Computed values

formula & system & theory & remark & phonon thermal conductivity at 200 K [W/m-K] & phonon thermal conductivity at 400 K [W/m-K] & phonon thermal conductivity at 600 K [W/m-K] \\
\hline
baddeleyite-type hafnium(IV) oxide & Ni dopant on a Hf site (Ni$_{Hf}$), charge -2, 2 unpaired electrons, no free-carrier scattering, 1e20 defects/cm³, averaged over directions & r2SCAN + T-matrix and Boltzmann transport & this method missed its lab check on dopants that give free carriers; the defect's scattering is probably a little low; leaves out scattering by the defect's spin or reorientation; the host's anharmonic force constants fit less well than usual & 16.6 & 8.49 & 5.89 \\
wurtzite gallium mononitride & Na interstitial (Na$_{i}$), charge +1, no free-carrier scattering, 1e20 defects/cm³, averaged over directions & HSE06 (partly with r2SCAN force constants) + T-matrix and Boltzmann transport & the same calculation in r2SCAN missed its lab check on dopants that give free carriers; the defect's scattering is probably a little low & 239 & 108 & 72.0 \\